Calculated properties

| compound | symmetry | case | functional | result |
|---|---|---|---|---|
| PbCdSe2 | P3m1, no. 156 | at a pressure of 6 GPa | DFT-HSE06 | calculated smallest direct gap 1.547 eV; hole mass (harmonic mean over directions) 0.737 m_e |
| SnPbSe2 | - | free-standing 2D crystal, keeping the SnHgSe2 lattice | HSE06@PBE | calculated smallest direct gap 1.212 eV |